DFT results

compound	symmetry	functional	theoretical density [g/cm³]	avg. NN distance r_NN [Å]	cell parameter a [Å]	c [Å]	average Sn-site bond length (3 nearest neighbors) [Å]
SnSiO3	R32, No. 155	PBEsol	5.767	1.917	5.390	13.37	2.227